Formula & Symmetry & Method & Energy of formation [eV per atom] & measured \\
\hline
Na3WO4Cl & #129 & PBE+U & -2.20 & - \\
CsCl-type TlI & #221 & HSE06+D3 & -0.67 & TlI (Cmcm): formation enthalpy = -29.7 kcal/mol (298 K) \\